{"formula": "Ni2Ge", "sg": "P63/mmc", "xc": "PBEsol", "D(E) averaged from about 0.2 eV below to about 0.2 eV above E_F [states/eV per atom]": 0.608}
{"formula": "In₅Ag₂", "sg": "C2/m, #12", "xc": "WC", "D(E) averaged from about 0.2 eV below to about 0.2 eV above E_F [states/eV per atom]": 0.411}
{"formula": "Co₄Y₂Si₃P", "sg": "P4mm, #99", "case": "antiferromagnetic order between adjacent (100) planes", "xc": "HSE06", "remark": "doubtful: a missing or small moment may come from starting with too little spin, or none", "D(E) averaged from about 0.2 eV below to about 0.2 eV above E_F [states/eV per atom]": 0.237, "max. atomic spin moment m_s [μB]": 0.004}
{"formula": "Ag₃Rh₅", "sg": "Pmm2, #25", "xc": "PBEsol", "D(E) averaged from about 0.2 eV below to about 0.2 eV above E_F [states/eV per atom]": 1.405}
{"formula": "AlCuNi", "sg": "Imma, #74", "case": "pressurized to 6 GPa", "xc": "r2SCAN-L", "D(E) averaged from about 0.2 eV below to about 0.2 eV above E_F [states/eV per atom]": 0.497}
{"formula": "RuMnP", "sg": "P6̄2m, #189", "xc": "r²SCAN", "remark": "not the ground state", "D(E) averaged from about 0.2 eV below to about 0.2 eV above E_F [states/eV per atom]": 0.274, "spin polarisation near the Fermi level [%]": -54.70, "Hill-averaged shear modulus G_H [GPa]": 95.74, "E_VRH [GPa]": 246.9, "elastic stiffness constant C11 [GPa]": 341.8, "elastic stiffness constant C12 [GPa]": 136.8}
{"formula": "AlInZrLu", "sg": "P4mm, #99", "case": "using the HfZrInAl cell parameters", "xc": "r2SCAN+SOC", "D(E) averaged from about 0.2 eV below to about 0.2 eV above E_F [states/eV per atom]": 0.801, "Fermi velocity averaged over the Fermi surface [10⁵ m/s]": 3.336}
{"formula": "Ti₄CuNi₂Pt", "sg": "P4mm, #99", "case": "using the PtNi₂CuAl₄ cell parameters", "xc": "PBEsol", "D(E) averaged from about 0.2 eV below to about 0.2 eV above E_F [states/eV per atom]": 1.357, "elastic stiffness constant C11 [GPa]": 214.8, "elastic stiffness constant C12 [GPa]": 264.0, "elastic stiffness constant C13 [GPa]": 272.9, "elastic stiffness constant C33 [GPa]": 230.6, "elastic stiffness constant C44 [GPa]": 75.59}
{"formula": "Au₂PtLa", "sg": "C2/c, #15", "case": "pressurized to 3 GPa", "xc": "PBEsol", "D(E) averaged from about 0.2 eV below to about 0.2 eV above E_F [states/eV per atom]": 0.442}
{"formula": "ordered BaMg₀.₇₅Zn₀.₂₅", "sg": "P4/mmm, #123", "xc": "HSE06", "D(E) averaged from about 0.2 eV below to about 0.2 eV above E_F [states/eV per atom]": 0.787, "Hill-averaged shear modulus G_H [GPa]": 12.79, "E_VRH [GPa]": 30.65, "elastic stiffness constant C11 [GPa]": 28.25, "elastic stiffness constant C12 [GPa]": 9.96, "elastic stiffness constant C13 [GPa]": 11.96}
{"formula": "BiBaSeS", "sg": "R3m, #160", "xc": "r²SCAN", "D(E) averaged from about 0.2 eV below to about 0.2 eV above E_F [states/eV per atom]": 0.454, "Fermi velocity averaged over the Fermi surface [10⁵ m/s]": 4.053}
{"formula": "CdGeBi₂", "sg": "I4̄2d, #122", "case": "using the HgGeBi₂ cell parameters", "xc": "r²SCAN", "D(E) averaged from about 0.2 eV below to about 0.2 eV above E_F [states/eV per atom]": 0.074}
{"formula": "VRu2MoN4", "sg": "P3m1", "xc": "r2SCAN+rVV10", "D(E) averaged from about 0.2 eV below to about 0.2 eV above E_F [states/eV per atom]": 0.640}
{"formula": "vanadium diarsenide", "sg": "I4/mmm, #139", "xc": "r²SCAN", "D(E) averaged from about 0.2 eV below to about 0.2 eV above E_F [states/eV per atom]": 0.620, "Fermi velocity averaged over the Fermi surface [10⁵ m/s]": 5.363, "Hill-averaged shear modulus G_H [GPa]": 62.24, "E_VRH [GPa]": 159.6, "elastic stiffness constant C11 [GPa]": 252.7, "elastic stiffness constant C12 [GPa]": 65.96}
{"formula": "Ir₃MnLa₂As₄", "sg": "P4̄m2, #115", "xc": "r²SCAN", "remark": "doubtful", "D(E) averaged from about 0.2 eV below to about 0.2 eV above E_F [states/eV per atom]": 0.427}
{"formula": "Al₂InLuO₆", "sg": "P4/mmm, #123", "case": "using the LuBiAl₂O₆ cell parameters", "xc": "TM", "D(E) averaged from about 0.2 eV below to about 0.2 eV above E_F [states/eV per atom]": 0.107}